DFT results

At the HISS level, Cu on Ga's site near the interface of amorphous Al2O3 on amorphous InGa3Zn2O8 (0.4 Å into the amorphous InGa3Zn2O8 from interface 1, at a site bonded to 4 O, Fermi level at the VBM of amorphous InGa3Zn2O8, against fcc Cu and α-Ga) (remark: one site in one model; not converged with the cell's size; a hybrid's energy for a metal is a doubtful reference; not checked against measurements) shows a formation energy (charge -2) of 9.75 eV. According to PBEsol ΔSCF on r2SCAN+rVV10 geometries, a Cl atom (bonded to Hf; Cl-Hf 2.33 Å) of intact adsorbed HfCl4 on fluorinated wurtzite ZnO(10-10), with 11.9 F per nm² (coverage 0.75 per nm²) (remark: not checked against measurements; the surface is metastable, as it has a lower form; at best metastable, as a reacted form is lower; a bond of the surface opens) has a core-level Cl 2p3/2 binding-energy shift (relative to Cl bonded to Hf in gaseous HfCl4) of -1.25 eV.